IrRhCo2 in I-4m2
functional: PBEsol+DMFT
maximum dynamically screened moment of a d shell in the paramagnetic state: 0.674 μ_B
largest instantaneous d-shell magnetic moment: 1.627 μ_B

NbW3S4Se4 in P-6m2, neutral Se vacancy (site 1 of 2), 36-atom cell
functional: PBEsol+DMFT
maximum dynamically screened moment of a d shell in the paramagnetic state: 0.223 μ_B
largest instantaneous d-shell magnetic moment: 1.690 μ_B

SrPdNiSb2 in P4/nmm
functional: PBEsol+DMFT
maximum dynamically screened moment of a d shell in the paramagnetic state: 0.099 μ_B
largest instantaneous d-shell magnetic moment: 0.965 μ_B
quasiparticle mass renormalization: 1.266

CaMg6VO8 in P4/mmm, neutral Mg vacancy (site 1 of 3), simulation box of 32 atoms
functional: PBEsol+DMFT
maximum dynamically screened moment of a d shell in the paramagnetic state: 1.975 μ_B
largest instantaneous d-shell magnetic moment: 2.157 μ_B

C15 GdNi2, neutral O interstitial, simulation box of 24 atoms
functional: PBEsol+DMFT
maximum dynamically screened moment of a d shell in the paramagnetic state: 0.059 μ_B
largest instantaneous d-shell magnetic moment: 1.047 μ_B

davemaoite (calcium metasilicate) in Pm-3m, Co-on-Ca substitution, dopant: Co, 25%
functional: PBEsol+DMFT
maximum dynamically screened moment of a d shell in the paramagnetic state: 2.944 μ_B
largest instantaneous d-shell magnetic moment: 2.953 μ_B

Fe2Au4Pd3 in C2/m
functional: PBEsol+DMFT
maximum dynamically screened moment of a d shell in the paramagnetic state: 2.875 μ_B
largest instantaneous d-shell magnetic moment: 2.965 μ_B

Ti3VTe6 in R-3
functional: PBEsol+DMFT
maximum dynamically screened moment of a d shell in the paramagnetic state: 2.712 μ_B
largest instantaneous d-shell magnetic moment: 2.994 μ_B

Hf5Co4Zn in P4/mmm
functional: PBEsol+DMFT
maximum dynamically screened moment of a d shell in the paramagnetic state: 0.445 μ_B
largest instantaneous d-shell magnetic moment: 1.484 μ_B
quasiparticle mass renormalization: 1.612

TaRuCu4 in F-43m
functional: PBEsol+DMFT
maximum dynamically screened moment of a d shell in the paramagnetic state: 0.106 μ_B
largest instantaneous d-shell magnetic moment: 1.492 μ_B
quasiparticle mass renormalization: 1.042

(10-10) Hf2Mn3Ga surface in P63/mmc, 4.2 Å thick
functional: PBEsol+DMFT
maximum dynamically screened moment of a d shell in the paramagnetic state: 3.507 μ_B
largest instantaneous d-shell magnetic moment: 3.650 μ_B

CrPdAs in P-62m
functional: PBEsol+DMFT
maximum dynamically screened moment of a d shell in the paramagnetic state: 3.057 μ_B
largest instantaneous d-shell magnetic moment: 3.398 μ_B

NiAuIn2 in P-3m1
functional: PBEsol+DMFT
maximum dynamically screened moment of a d shell in the paramagnetic state: 0.056 μ_B
largest instantaneous d-shell magnetic moment: 0.949 μ_B
quasiparticle mass renormalization: 1.115

W3MoS6Te2 in P-6m2, neutral antisite Mo on the Te sublattice, simulation box of 36 atoms
functional: PBEsol+DMFT
maximum dynamically screened moment of a d shell in the paramagnetic state: 0.473 μ_B
largest instantaneous d-shell magnetic moment: 1.811 μ_B

ditantalum silicide (Ta2Si) in I4/mcm, Mo-on-Si substitution, 1 out of 8
functional: PBEsol+DMFT
maximum dynamically screened moment of a d shell in the paramagnetic state: 0.053 μ_B
largest instantaneous d-shell magnetic moment: 1.705 μ_B

Ru2PtNiAl4 in P4/mmm, Cu-on-Ni substitution, 1 out of 4
functional: PBEsol+DMFT
maximum dynamically screened moment of a d shell in the paramagnetic state: 0.051 μ_B
largest instantaneous d-shell magnetic moment: 1.347 μ_B